DFT results

| crystal | space group | case | theory | average κ_lat (r2SCAN+U, 300 K) [W/(m K)] | lattice thermal conductivity along the least conductive direction at room temperature (BTE, r2SCAN+U) [W/(m K)] | ratio of maximum to minimum directional lattice thermal conductivity at room temperature from the Boltzmann transport equation with r2SCAN+U | mean relative phonon linewidth at room temperature (BTE, r2SCAN+U) [%] | relative contribution of phonon coherences to the lattice thermal conductivity at room temperature (BTE, r2SCAN+U) [%] |
|---|---|---|---|---|---|---|---|---|
| K4Cu6O5 | P-62c | temperature: 300 | Boltzmann equation in r2SCAN+U | 0.58 | 0.46 | 1.78 | 6.70 | 43.00 |